Computed values

Sr7Ru12O36(O2)2 in P-1, no. 2 / a learned potential, on slabs that it relaxed and DFT didn't / average surface energy of the equilibrium crystal shape from slabs relaxed with a machine-learned potential rather than DFT 0.64 J/m^2 / fractional contribution of the dominant facet family to the Wulff surface area, using MLFF-relaxed rather than DFT-relaxed slabs 42 % / flatness of the Wulff polyhedron based on surface slabs relaxed only with a machine-learned force field 1.99 / Wulff shape elongation (MLIP-relaxed slabs, no DFT relaxation) 1.04 / Wulff particle sphericity Ψ (surface slabs relaxed by a machine-learning force field, not DFT) 0.85
Co2Ni5Si in P4/mmm, no. 123 / r²SCAN / max. atomic moment 2.11 μB / μ_0M 0.83 T / spin polarization ratio at the Fermi energy (absolute value) 58 % / energy of the lowest non-ferromagnetic order relative to the ferromagnetic state 4 meV per magnetic atom
Ta2Te2O11 in P21/c, no. 14 / r²SCAN / crystallographic density D_x 7.47 g/cm3 / energy above the convex hull of competing phases 3 meV atom⁻¹ / cohesive energy of the solid 5.38 eV atom⁻¹
Re3B4 in P-3m1, no. 164, (10-11) slab / r²SCAN / surface energy per unit area 3.6 J/m^2